| Crystal | Space group | Method | ΔH_f [eV atom⁻¹] | observed |
|---|---|---|---|---|
| Pb(NO₃)F | Imm2 | r2SCAN | -1.05 | - |
| KLuMo2O8 | P-3m1 | r2SCAN | -2.60 | - |
| potassium mercury tin telluride K₂HgSnTe₄ | I-42m | r2SCAN+rVV10 | -0.69 | - |
| niobium selenide NbSe₂ | Fd-3m | r2SCAN | -0.91 | - |
| lithium indium hydride LiInH₄ | I4₁/a | r2SCAN+rVV10 | -0.01 | - |
| sodium bismuth titanium oxide NaBiTi₂O₆ | R3 | r2SCAN | -2.64 | - |
| thulium platinum silicide TmPt₂Si₂ | I4/mmm | r2SCAN | -1.07 | - |
| lutetium nitride LuN | Fm-3m | r2SCAN | -2.07 | formation enthalpy -72.2 kcal/mol (NaCl type) |
| CaSb₂Se₂S₂ | R-3m | r2SCAN+rVV10 | -0.87 | - |
| half-Heusler ScPtSb | - | r2SCAN | -1.30 | - |
| intermetallic Ho₂RuGa | P4/mmm | r2SCAN | -0.59 | - |
| ThGe₂N₄ | I-4 | r2SCAN | -0.67 | - |
| intermetallic ScCu₄Zn | F-43m | PBE | -0.22 | - |
| barium rhodium hydride BaRhH₂ | P4/mmm | r2SCAN | -0.50 | - |
| intermetallic KPtAg | Imma | r2SCAN | -0.16 | - |
| K4HfTiO6 | Cm | r2SCAN | -2.68 | - |
| intermetallic SrHg₂Sn₂ | I4/mmm | r2SCAN | -0.33 | - |
| lutetium palladium germanide LuPd₂Ge₂ | I4/mmm | PBEsol | -0.76 | - |
| alpha-PbO | P4/nmm | r2SCAN+rVV10 | -1.27 | formation enthalpy -219.2 kJ/mol (litharge, tetragonal, B10 type, 298 K) |
| palladium telluride PdTe | R-3m | r2SCAN+rVV10 | -0.26 | PdTe (P63/mmc): formation enthalpy -9 kcal/mol (298 K) |
| Li5Al6H2F2 | P-3m1 | r2SCAN+rVV10 | -0.97 | - |
| calcium lead sulfide Ca₃PbS₄ | Pmmm | HSE06 | -1.87 | - |
| pseudowollastonite-type BaGeO₃ | - | r2SCAN+rVV10 | -2.54 | - |
| AgPO3 | P212121 | r2SCAN+rVV10 | -1.69 | - |